Calculated properties

Calculations on bismuth substituting for tellurium (Bi(Te)) (site 2 of 7) in W4STe7 (No. 8) (1 of 14 replaced) with r2SCAN yield a theoretical largest gap near EF of 0.604 eV and a theoretical HOMO-LUMO gap of 0.000 eV.
With PBEsol, we obtain for the (11-20) Co3Cu surface (No. 166) (3.7 Å thin film) an electronic DOS in a window of about ±0.2 eV centered on the Fermi energy of 1.167 states/eV per atom and a largest local spin magnetic moment μ_spin of 1.887 μ_B.